Calculated properties

1. α-quartz silicon(IV) oxide (0001) [P3₂21], 5.5 Å slab: HSE06@PBE electron affinity 4.33 eV [observed: SiO2 (amorphous): electron affinity 0.9 eV (300 K, approximate)]
2. CHfNNb [P3m1], H at the N position (H_N), substituted fraction x = 1/9: DFT-PBEsol density of states within about 0.4 eV of the Fermi level 0.260 states/eV per atom
3. Cu2Sb-type manganese aluminum germanide [P4/nmm]: SevenNet-0 (machine-learned potential) formation energy -0.24 eV per atom
4. Ga2TeSe [R-3m]: PET-OMat-S (machine-learned potential) lowest optical phonon at the zone centre (negative if imaginary) 38.14 cm⁻¹